Formula; Symmetry; Case; Method; Remark; Result
NbCrPt6; No. 187; -; GGA-PBEsol; doubtful: two programs disagree under PBEsol; formation enthalpy -0.42 eV per atom
Ag2SnSTe2; No. 156; with the lattice vectors of In2SnSTe2; GGA-PBEsol; -; N(E) within ~0.2 eV of EF 0.775 states/eV per atom